Task: estimate the MACE-MPA-0 (machine-learned potential) result for LuGaO3 (space group #161).
Answer: shear modulus (Hill average) 66.80 GPa, Young's modulus (Hill average) 174.7 GPa, elastic constant C11 285.4 GPa, elastic constant C12 149.4 GPa, elastic constant C13 89.18 GPa and elastic constant C33 189.4 GPa